Calculated properties

formula; space group; case; theory; principal component of A(¹⁴N) with the smallest absolute value [MHz]; intermediate-magnitude principal value of the ¹⁴N hyperfine tensor [MHz]; largest-magnitude principal value of the ¹⁴N hyperfine tensor [MHz]; core contribution to A_iso(¹⁴N) [MHz]
h-BN; P6_3/mmc, hexagonal; beryllium-beryllium pair (Be_{B}–Be_{B}), at the measured lattice, charge +1, spin 3/2, about C1 symmetry, nucleus: N with 1 B at 1.43 Å and 2 Be at 1.58 to 1.62 Å, with the most spin; HSE06; -2.85; -4.35; 31.1; -12.3